First-principles data

Formula, Space group, Functional, Result
ScTi15S32, R-3m, r2SCANh, computed band gap 0.00 eV
Tl2TiS3, C2/c, HSE06 with spin-orbit coupling, excess of the least direct gap over the band gap by HSE06 with spin-orbit coupling 0.45 eV; narrowing of HSE06's band gap by spin-orbit coupling 0.14 eV
Zn2GeSe4, "I-42m, #121", r2SCAN, formation energy -0.61 eV per atom
Ni3Zn, I4/mmm, r2SCAN, magnetic moment 0.39 μB per atom